Ru(TeO3)2 (space group P21/c), at 300 K by r2SCAN -> lattice thermal conductivity (k_L) 4.7 W m-1 K-1, lattice thermal conductivity κ_l in the absence of isotopic disorder 4.8 W m-1 K-1, lattice thermal conductivity of a polycrystal with 100 nm grains 3.1 W m-1 K-1, lattice thermal diffusivity 2.4 mm²/s, isochoric heat capacity Cv 1.93 MJ/(m³ K), heat-capacity-weighted mean anharmonic linewidth relative to frequency (%) 1.6
RhSbSe (space group P213), negative charge carriers (e⁻) by r2SCAN + SOC (remark: The undoped crystal's own electrons and holes change the coefficient by 10 μV/K or more up to 10¹⁸ per cm³ at 600 K and up to 10¹⁹ at 900 K, and the second set's often at heavier doping and lower temperature too. Those values, of which some even have their sign reversed, hang on the gap, and on giving electrons and holes the same relaxation time. r2SCAN usually makes a gap too narrow. HSE06 gives these bands a gap of 1.13 eV) -> Seebeck coefficient at 300 K and a carrier concentration of 1e+18 cm⁻³ -685 uV/K, Seebeck coefficient at 300 K and a carrier concentration of 1e+19 cm⁻³ -486 uV/K, Seebeck coefficient at 300 K and a carrier concentration of 1e+20 cm⁻³ -291 uV/K, Seebeck coefficient at 300 K and a carrier concentration of 1e+21 cm⁻³ -114 uV/K
Cs3Mg2Cl7 (space group I4/mmm), hole-type charge carriers by r2SCAN + SOC (remark: The holes are so heavy that they may hop rather than move in bands, which the calculation assumes) -> Seebeck coefficient at 900 K and a carrier concentration of 1e+18 cm⁻³ 849 uV/K, Seebeck coefficient at 900 K and a carrier concentration of 1e+19 cm⁻³ 651 uV/K, Seebeck coefficient at 900 K and a carrier concentration of 1e+20 cm⁻³ 452 uV/K, Seebeck coefficient at 900 K and a carrier concentration of 1e+21 cm⁻³ 253 uV/K
Bi3SbTe6 (space group R-3m) by r2SCAN+rVV10 -> vib. free energy (50 K) 13 meV per atom, vib. free energy (100 K) 4 meV per atom, vib. free energy (200 K) -31 meV per atom, vib. free energy (298 K) -78 meV per atom, vib. free energy (600 K) -265 meV per atom, vib. free energy (1000 K) -575 meV per atom
Ba3ScIrO6 (space group R-3c), T/K = 600 by r2SCAN -> phonon thermal conductivity along the a axis 2.5 W m-1 K-1, b-direction phonon thermal conductivity k_ph 2.5 W m-1 K-1, lattice thermal conductivity along the c axis 4.7 W m-1 K-1
BaMgF4 (space group Cmc21), hole-type charge carriers by HSE06 + SOC (remark: The holes are so heavy that they may hop rather than move in bands, which the calculation assumes) -> Seebeck coefficient at 300 K and a carrier concentration of 1e+18 cm⁻³ 847 uV/K, Seebeck coefficient at 300 K and a carrier concentration of 1e+19 cm⁻³ 648 uV/K, Seebeck coefficient at 300 K and a carrier concentration of 1e+20 cm⁻³ 450 uV/K, Seebeck coefficient at 300 K and a carrier concentration of 1e+21 cm⁻³ 253 uV/K
La2Pd2O5 (space group P42/m) by r2SCAN -> constant-volume specific heat capacity at 298 K 0.321 J/g·K
B2S2O9 (space group C2) by r2SCAN and r2SCAN+rVV10 -> maximum polar-mode LO frequency ω_LO 1456 cm^-1
MgHg2S3 (space group Cmc21), negative charge carriers (e⁻) by HSE06 + SOC -> Seebeck coefficient at 900 K and a carrier concentration of 1e+18 cm⁻³ -418 uV/K, Seebeck coefficient at 900 K and a carrier concentration of 1e+19 cm⁻³ -228 uV/K, Seebeck coefficient at 900 K and a carrier concentration of 1e+20 cm⁻³ -83 uV/K
LiBiPd2O4 (space group P4/nmm) by HSE06 + SOC -> S_undoped(900 K) -356 uV/K
Bi2Te3 (space group Fmm2) by r2SCAN + SOC (remark: The undoped crystal's own electrons and holes change the coefficient by 10 μV/K or more up to 10¹⁹ per cm³ at 300 K, up to 10²⁰ at 600 K and up to 10²⁰ at 900 K, and the second set's often at heavier doping and lower temperature too. Those values, of which some even have their sign reversed, hang on the gap, and on giving electrons and holes the same relaxation time. r2SCAN usually makes a gap too narrow. HSE06 gives these bands a gap of 0.18 eV) -> S_undoped(300 K) -114 uV/K, S_undoped(600 K) -57 uV/K, S_undoped(900 K) -37 uV/K
RhAsTe (space group P213), electrons by r2SCAN + SOC (remark: The undoped crystal's own electrons and holes change the coefficient by 10 μV/K or more up to 10¹⁸ per cm³ at 600 K and up to 10²⁰ at 900 K, and the second set's often at heavier doping and lower temperature too. Those values, of which some even have their sign reversed, hang on the gap, and on giving electrons and holes the same relaxation time. r2SCAN usually makes a gap too narrow. HSE06 gives these bands a gap of 0.96 eV) -> Seebeck coefficient at 300 K and a carrier concentration of 1e+18 cm⁻³ -655 uV/K, Seebeck coefficient at 300 K and a carrier concentration of 1e+19 cm⁻³ -458 uV/K, Seebeck coefficient at 300 K and a carrier concentration of 1e+20 cm⁻³ -266 uV/K, Seebeck coefficient at 300 K and a carrier concentration of 1e+21 cm⁻³ -103 uV/K
Na3PS4 (space group I-43m) by r2SCAN (remark: signs depend on the cell's orientation) -> ionic contribution to the clamped EO tensor element r41 -0.09 pm/V
WMo3Se4S4 (space group P3m1) by r2SCAN and r2SCAN+rVV10 -> ε_s 12.3
Nb5Se4 (space group I4/m) by r2SCAN -> average volume per atom 18.9 Å3/atom
TaB2 (space group I41/amd) by r2SCAN -> root-mean-square displacement of Ta along one axis at 298 K 0.048 Å, root-mean-square displacement of B along one axis at 298 K 0.059 Å
AlPSe4 (space group P-42c) by r2SCAN+rVV10 and r2SCAN (remark: signs depend on the cell's orientation) -> piezoelectric constant e14 -0.03 C/m², piezoelectric constant e36 -0.09 C/m²
C6H12Cl2GeSe2 (space group Cmc21), holes by HSE06 + SOC -> Seebeck coefficient at 600 K and a carrier concentration of 1e+18 cm⁻³ 711 uV/K, Seebeck coefficient at 600 K and a carrier concentration of 1e+19 cm⁻³ 512 uV/K, Seebeck coefficient at 600 K and a carrier concentration of 1e+20 cm⁻³ 313 uV/K, Seebeck coefficient at 600 K and a carrier concentration of 1e+21 cm⁻³ 104 uV/K
Ni3V2O8 (space group Cmce), V 2p3/2 core level by r2SCAN+U -> BE relative to the VBM 517.20 eV
Rb2As3 (space group Fmmm) by r2SCAN+rVV10 and r2SCAN -> average LO phonon energy 13 meV
Lu3IrO7 (space group P21/m) by r2SCAN -> formation energy per atom -2.89 eV atom⁻¹
LaPtGe2 (space group Cmcm) by r2SCAN -> highest phonon frequency ω_max 233 cm^-1, mean phonon frequency 133 cm^-1, equivalent Debye temperature for the first phonon frequency moment 255 K, largest phonon band gap 0 cm^-1, vibrational zero-point energy 24.7 meV per atom, constant-volume specific heat capacity at 298 K 0.200 J/g·K
ZnPtSbO6 (space group P-31c) by r2SCAN -> root-mean-square displacement of Zn along one axis at 0 K 0.045 Å, root-mean-square displacement of Pt along one axis at 0 K 0.026 Å, root-mean-square displacement of Sb along one axis at 0 K 0.031 Å, root-mean-square displacement of O along one axis at 0 K 0.053 Å
CaLaNS (space group R3m), T/K = 300 by r2SCAN -> phonon thermal conductivity along the a axis 5.4 W m-1 K-1, b-direction phonon thermal conductivity k_ph 5.4 W m-1 K-1, lattice thermal conductivity along the c axis 4.7 W m-1 K-1
Ti3O3N2 (space group Cm) by r2SCAN (remark: signs depend on the cell's orientation) -> piezoelectric modulus d31 -0.2 pC/N, piezoelectric modulus d32 -0.2 pC/N, piezoelectric modulus d33 3.6 pC/N, piezoelectric modulus d35 0.6 pC/N
Cu2AlSe2S (space group Cc), at 300 K by r2SCAN -> cubic anharmonic force as a percentage of the harmonic force at classical thermal displacements 22, percentage share of four-phonon interactions in the scattering of heat-conducting phonons 13, coherences' conductivity κ_C as a percentage of total lattice thermal conductivity 2
InGeTe3 (space group P-31m) by r2SCAN -> hole Fröhlich coupling constant 0.60, electron polaron coupling constant α 0.52
Na2BO2(OH) (space group Pnma) by r2SCAN -> highest phonon frequency ω_max 2697 cm^-1, highest zone-centre LO frequency 2697 cm^-1, mean phonon frequency 619 cm^-1, equivalent Debye temperature for the first phonon frequency moment 1187 K, largest phonon band gap 930 cm^-1, vibrational zero-point energy 115.1 meV per atom
CuCdAlTe3 (space group Cm), holes by HSE06 + SOC -> (S²σ/τ)_max at T = 300 K 6.1 ×10¹⁰ W/(m K² s), (S²σ/τ)_max at T = 600 K 19 ×10¹⁰ W/(m K² s), (S²σ/τ)_max at T = 900 K 32 ×10¹⁰ W/(m K² s)
tetradymite-type Bi2Te2Se by r2SCAN + SOC (remark: The undoped crystal's own electrons and holes change the coefficient by 10 μV/K or more up to 10¹⁸ per cm³ at 300 K, up to 10¹⁹ at 600 K and up to 10²⁰ at 900 K, and the second set's often at heavier doping and lower temperature too. Those values, of which some even have their sign reversed, hang on the gap, and on giving electrons and holes the same relaxation time. r2SCAN usually makes a gap too narrow. HSE06 gives these bands a gap of 0.27 eV) -> S_undoped(300 K) -26 uV/K, S_undoped(600 K) -16 uV/K, S_undoped(900 K) -12 uV/K
SrCr(PO4)2 (space group C2/m) by r2SCAN+U (remark: has imaginary modes; may be too low, without LO-TO splitting) -> highest phonon frequency ω_max 1174 cm^-1
BaPd2S4 (space group P21/m) by r2SCAN + SOC (remark: The undoped crystal's own electrons and holes change the coefficient by 10 μV/K or more up to 10¹⁸ per cm³ at 900 K, and the second set's often at heavier doping and lower temperature too. Those values hang on the gap, and on giving electrons and holes the same relaxation time. r2SCAN usually makes a gap too narrow. HSE06 gives these bands a gap of 1.78 eV) -> intrinsic electrical conductivity in the most conductive direction divided by the relaxation time at 600 K 0.00051 ×10¹⁸ per Ω m s, intrinsic electrical conductivity in the most conductive direction divided by the relaxation time at 900 K 0.026 ×10¹⁸ per Ω m s, intrinsic conductivity per relaxation time σ/τ at 600 K along the second most conductive axis 0.00025 ×10¹⁸ per Ω m s, intrinsic conductivity per relaxation time σ/τ at 900 K along the second most conductive axis 0.013 ×10¹⁸ per Ω m s, undoped σ/τ along the least conducting axis at 600 K 0.00021 ×10¹⁸ per Ω m s, undoped σ/τ along the least conducting axis at 900 K 0.011 ×10¹⁸ per Ω m s